Computed values

compound & symmetry & case & functional & result \\
\hline
tetragonal IrV$_2$O$_6$ & P4$_2$/mnm & - & r²SCAN & shear modulus 99 GPa; Young's modulus 264 GPa \\
orthorhombic Na$_4$Li$_7$Cu$_3$SiTe$_9$ & C222$_1$ & - & r²SCAN & volume 24.3 Å³ per atom \\
rhombohedral Cs$_4$Rb$_4$AuTl$_6$In$_5$ & R-3 & - & r2SCAN+rVV10 & density 5.84 g/cm³; energy above competing phases 0 meV/atom; cohesive energy 2.14 eV/atom \\
(11-20)-oriented hexagonal Ni$_3$AlSi$_2$ surface & P6/mmm & no spin & r²SCAN & surface energy 2.02 J/m² \\
FePd2Au & I4/mmm & - & r²SCAN & density 12.87 g/cm³; energy above competing phases 15 meV/atom; cohesive energy 4.22 eV/atom; states at Fermi level 0.39 per eV per atom \\
monoclinic RuIrTaSe$_6$ & Cm & - & r2SCAN+rVV10 & theoretical band gap 0.00 eV \\
tetragonal Ca$_6$AuO$_8$ & I4/mmm & - & r²SCAN & volume 14.3 Å³ per atom \\
triclinic NaAuHfO$_3$ & P-1 & - & r²SCAN & net magnetic moment 0.00 μB per atom \\